First-principles data

zinc-blende GaP (space group F-43m), Si on Ga's site next to a vacancy of Ga, charge -2, Cs symmetry, local vibrational mode: the highest of 4, mainly a stretch of P-Si | DFT-r2SCAN | proportion of the vibrational mode's kinetic energy localised on the silicon of the defect 0.59 | mode KE fraction on one P (2.23 Å from defect Si) 0.29 | mode KE fraction on one P (2.30 Å from defect Si) 0.06 | displacement angle θ relative to ⟨111⟩ (defect Si) 16 °
rutile GeO2 (space group P42/mnm), N on O's site next to interstitial H, charge +1, Cs symmetry, local vibrational mode: the 2nd highest of 3, a bend or wag of H across its bond to O | DFT-r2SCAN | proportion of the vibrational mode's kinetic energy localised on the hydrogen of the defect 0.96 | fraction of the mode's kinetic energy on one O atom 0.99 Å from the defect H atom 0.02 | tilt of the defect H atom's oscillation direction away from the c-axis 90 °
InP, vacancy-Be pair (V_{P}–Be_{In}), charge +2, C3v symmetry, local vibrational mode: the 4th highest of 4 found about its light atoms, 2-fold degenerate, in a phonon gap | DFT-r2SCAN (remark: the defect has a further local mode, which wasn't calculated; further local modes may be missing) | fraction of the mode's kinetic energy on a P atom 2.16 Å from the defect's Be atom (largest fraction among 3 such atoms) 0.21 | mode KE fraction on one P at 2.16 Å from defect Be (2nd highest of 3 values) 0.21 | mode KE fraction on one P at 2.16 Å from defect Be (3rd highest of 3 values) 0.20 | proportion of the vibrational mode's kinetic energy localised on the beryllium of the defect 0.10
4H-SiC (space group P63mc), B on Si's site next to B on Si's site, 4H polytype, charge -1, C1 symmetry, local vibrational mode: the 3rd highest of 5, mostly of atoms other than the defect's B and B, in a phonon gap | DFT-r2SCAN | mode kinetic energy fraction on the defect B with the shorter nearest-neighbor B–C distance 0.03
C (space group Fd-3m), Be on C's site next to interstitial H, charge 0, Cs symmetry, local vibrational mode: the 3rd highest of 3 | DFT-r2SCAN (remark: may depend on the cell's size and k-points) | proportion of the vibrational mode's kinetic energy localised on the beryllium of the defect 0.31 | mode KE fraction on one C (1.57 Å from defect Be) 0.25 | proportion of the vibrational mode's kinetic energy localised on the hydrogen of the defect 0.05 | mode KE fraction on one C (1.59 Å from defect Be) 0.05 | displacement angle θ relative to ⟨110⟩ (defect Be) 13 °
GaN, F-Be pair (F_{i}–Be_{Ga}), charge -1, Cs symmetry, local vibrational mode: the 7th highest of 7, in a phonon gap | DFT-r2SCAN | proportion of the vibrational mode's kinetic energy localised on the beryllium of the defect 0.22 | fraction of the mode's kinetic energy on one N atom 1.80 Å from the defect Be atom 0.17 | fraction of the mode's kinetic energy on one N atom 1.81 Å from the defect Be atom 0.17 | fraction of the mode's kinetic energy on one N atom 1.79 Å from the defect Be atom 0.14 | fraction of the mode's kinetic energy on one N atom 2.07 Å from the defect F atom 0.09 | mode KE fraction on one Ga (2.51 Å from defect F) 0.04
ZnTe (space group F-43m), N on Te's site next to a vacancy of Te, charge +1, Cs symmetry, local vibrational mode: the 5th highest of 6 found about its light atoms, mostly of atoms other than the defect's N, in a phonon gap | DFT-r2SCAN (remark: the structure may be metastable in r2SCAN; further local modes may be missing) | mode KE fraction on one Zn (1.93 Å from defect N) 0.20 | mode kinetic energy fraction on the larger contributor of 2 nearby Zn atoms 0.07 | modal KE fraction (nearby Zn, lower value of 2) 0.07 | mode KE fraction on one Zn (2.01 Å from defect N) 0.06 | kinetic energy fraction of the mode localized on the larger contributor of the 2 Zn neighbors at 1.99 Å from the defect N 0.06 | lesser of the fractional contributions to the mode kinetic energy from the 2 Zn neighbours 1.99 Å away from the N of the defect 0.04
rhombohedral LaAlO3 (space group R-3c), N on O's site next to Si on Al's site, charge +4, C1 symmetry, local vibrational mode: the 5th highest of 5 found about its light atoms | DFT-r2SCAN | proportion of the vibrational mode's kinetic energy localised on the nitrogen of the defect 0.45 | fraction of the mode's kinetic energy on one O atom 1.45 Å from the defect N atom 0.17 | fraction of the mode's kinetic energy on one O atom 1.47 Å from the defect N atom 0.12 | proportion of the vibrational mode's kinetic energy localised on the silicon of the defect 0.08 | fraction of the mode's kinetic energy on an O atom 1.60 Å from the defect's Si (largest fraction among 3 such atoms) 0.08 | proportion of the vibrational mode's kinetic energy carried by an O neighbour 1.60 Å away from the Si of the defect (2nd greatest share of 3 such neighbours) 0.04
Ge, Si-Ga pair (Si_{Ge}–Ga_{Ge}), at the measured lattice, charge -1, C3v symmetry, local vibrational mode: the highest of 2, mainly a stretch of Ga-Si | DFT-r2SCAN | proportion of the vibrational mode's kinetic energy localised on the silicon of the defect 0.80 | mode KE fraction on one Ga (2.39 Å from defect Si) 0.14 | displacement angle θ relative to ⟨111⟩ (defect Si) 2 °
cubic Y2O3, Si-F pair (Si_{Y}–F_{O}), charge 0, C1 symmetry, local vibrational mode: the 3rd highest of 3 | DFT-r2SCAN | fraction of the mode's kinetic energy on one O atom 1.71 Å from the defect Si atom 0.40 | fractional contribution to the mode's kinetic energy from the larger contributor of 2 oxygen atoms 1.70 Å from the defect's silicon 0.23 | proportion of the vibrational mode's kinetic energy localised on the silicon of the defect 0.21 | mode kinetic energy fraction on O at 1.70 Å from the defect Si atom (lower value of 2 such neighbors) 0.07 | displacement angle θ relative to ⟨110⟩ (defect Si) 22 °
zinc-blende AlAs (space group F-43m), C on As's site next to a vacancy of As, charge 0, Cs symmetry, local vibrational mode: the 11th highest of 11 found about its light atoms, mostly of atoms other than the defect's C, in a phonon gap | DFT-r2SCAN (remark: the defect has a further local mode, which wasn't calculated) | fraction of the mode's kinetic energy on an Al atom 2.04 Å from the defect's C (largest fraction among 3 such atoms) 0.24 | proportion of the vibrational mode's kinetic energy carried by an Al neighbour 2.04 Å away from the C of the defect (2nd greatest share of 3 such neighbours) 0.14 | proportion of the vibrational mode's kinetic energy carried by an Al neighbour 2.04 Å away from the C of the defect (3rd greatest share of 3 such neighbours) 0.13 | proportion of the vibrational mode's kinetic energy localised on the carbon of the defect 0.09 | fraction of the mode's kinetic energy on one Al atom 1.96 Å from the defect C atom 0.05
HfZrO4 (space group Pc), Al on Hf's site next to N on O's site, polar orthorhombic phase, Hf and Zr in alternate (001) planes, charge +3, at a 3-fold site of O, C1 symmetry, local vibrational mode: the 2nd highest of 2, an asymmetric O-N-O stretch | DFT-r2SCAN | proportion of the vibrational mode's kinetic energy localised on the nitrogen of the defect 0.60 | fraction of the mode's kinetic energy on one O atom 1.35 Å from the defect N atom 0.21 | fraction of the mode's kinetic energy on one O atom 1.34 Å from the defect N atom 0.14
zinc-blende GaAs (space group F-43m), Cu on Ga's site next to Si on Ga's site, charge -1, Cs symmetry, local vibrational mode: the 2nd highest of 3 | DFT-r2SCAN | proportion of the vibrational mode's kinetic energy localised on the silicon of the defect 0.81 | fraction of the mode's kinetic energy on one As atom 2.40 Å from the defect Si atom 0.08 | fractional contribution to the mode's kinetic energy from the larger contributor of 2 arsenic atoms 2.41 Å from the defect's silicon 0.04 | mode kinetic energy fraction on As at 2.41 Å from the defect Si atom (lower value of 2 such neighbors) 0.04 | displacement angle θ relative to ⟨100⟩ (defect Si) 18 °
c-In2O3, F interstitial defect, charge 0, C1 symmetry, local vibrational mode: the highest of 2, mostly of atoms other than the defect's F | DFT-r2SCAN | fraction of the mode's kinetic energy on one O atom 2.47 Å from the defect F atom 0.63 | fractional contribution to the mode kinetic energy from an O atom in the neighbourhood of the defect 0.10 | proportion of the vibrational mode's kinetic energy localised on the fluorine of the defect 0.06
2H-MoS2 (space group P63/mmc), F on S's site next to O on S's site, 2H polytype, at the measured lattice, charge 0, Cs symmetry, local vibrational mode: the 4th highest of 4, in a phonon gap | DFT-r2SCAN | proportion of the vibrational mode's kinetic energy localised on the fluorine of the defect 0.31 | mode KE fraction on one Mo (2.04 Å from defect O) 0.17 | mode KE fraction on one Mo (2.05 Å from defect O) 0.16 | mode KE fraction on one Mo (2.02 Å from defect O) 0.08 | tilt of the defect F atom's oscillation direction away from the c-axis 66 °
GaSb, H-vacancy pair (H_{i}–V_{Sb}), charge 0, Cs symmetry, local vibrational mode: the highest of 3, mainly a stretch of Ga-H | DFT-r2SCAN | proportion of the vibrational mode's kinetic energy localised on the hydrogen of the defect 0.99 | displacement angle θ relative to ⟨111⟩ (defect H) 4 °